DFT results

Formula & Symmetry & Case & Theory & Maximum spin magnetic moment on a single atom [Bohr magnetons] \\
\hline
Lu2Ru2O7 & Fd-3m & - & HSEsol & 1.408 \\
TlFeBr3 & Pnma & (010) surface, 5.7 Å film & HISS & 3.734 \\